Computed values

a Ta₃Mo/ZrO₂ stack was studied in r²SCAN with HSE06 band edges (remark: a learned potential made the glass; doubtful), where its hole barrier equals 3.91 eV.
Within r²SCAN+rVV10, hexagonal SrP(10-10) on a tetragonal Bi₂O₂Se(103) substrate is found to have a work of separation of 1.46 J/m², a shortest distance across of 2.36 Å and an interface dipole of -0.921 eV.
cubic MgO(100) on a cubic CdS(100) substrate was studied in r²SCAN+rVV10, where its work of separation equals 0.650 J/m², its shortest distance across equals 2.33 Å and its interface dipole equals -0.666 eV.
Within r²SCAN+rVV10 with HSE06 band edges, Ni(111)/B-type pentoxide-structured Ta₂O₅(110) is found to have an electron barrier of 1.75 eV.
orthorhombic FeAl₆(001) on an orthorhombic AuSn₄(001) substrate was studied in r²SCAN+rVV10, where its work of separation equals 1.80 J/m², its shortest distance across equals 2.56 Å and its contact potential equals 0.114 eV.
Within r²SCAN+rVV10, Pt(111) on BaSO4(001) (baryte structure) (remark: this method failed a lab check: a work of adhesion's change between two substrates) is found to have a work of separation of 0.570 J/m², a work of adhesion (at most twice the metal's surface energy) of 0.568 J/m² and a contact angle of 137 degrees.
the cubic Au(111)/cubic CdSe(110) interface was studied in r²SCAN+rVV10 with HSE06 band edges (remark: this method failed a lab check: a barrier's change between two metals on one substrate), where its electron barrier equals 0.225 eV and its hole barrier equals 1.16 eV. As measured, Au on CdSe has a Schottky barrier for electrons of 0.49 eV (300 K, vacuum cleaved, photoresponse).
Within r²SCAN+rVV10, Pnma LaGaO3(001) on F-43m GaP(110) is found to have a work of separation of 1.43 J/m², a shortest distance across of 1.97 Å and an interface dipole of -1.46 eV.
Im-3m Li(110) on Pm-3m ThRh3(111) was studied in r²SCAN+rVV10, where its work of separation equals 2.11 J/m², its shortest distance across equals 2.37 Å and its contact potential equals -0.697 eV.
a vertical PtSTe/BiBrTe heterostructure of monolayers was studied in r²SCAN+rVV10 with HSE06 band edges, where its electron barrier from the lower sheet into the upper equals 0.721 eV.
cubic Ag(100) on an orthorhombic Nb₃B₄(001) substrate was studied in r²SCAN+rVV10, where its work of separation equals 2.63 J/m², its shortest distance across equals 2.73 Å and its contact potential equals 0.297 eV.
Mg(0001)/wurtzite-structured BeO(10−10) was studied in r²SCAN+rVV10 with HSE06 band edges, where its electron barrier equals 4.38 eV.
Within r²SCAN+rVV10, P42/mnm MgF2(100) on R-3c ZnCO3(10-14) is found to have a work of separation of 0.608 J/m², a shortest distance across of 2.04 Å and an interface dipole of 0.551 eV.
P-3m1 La2O2Se(01-11) on Pm-3m BaSnO3(100) was studied in r²SCAN+rVV10 with HSE06 band edges, where its valence offset (film less substrate) equals 1.32 eV and its conduction offset (film less substrate) equals 2.00 eV.
Within HSE06 + SOC, CdSe/MgSe on CdS0.9375Te0.0625(001) is found to have an electron barrier from the first layer into the second of 1.30 eV, a hole barrier from the first layer into the second of 0.916 eV, a calculated first layer's gap of 1.31 eV and a calculated second layer's gap of 3.53 eV.
Within r²SCAN+rVV10 with HSE06 band edges, the tetragonal GeO₂(100)/orthorhombic Ag₂SiO₃(001) interface is found to have a valence offset (film less substrate) of -1.24 eV and a conduction offset (film less substrate) of 0.492 eV.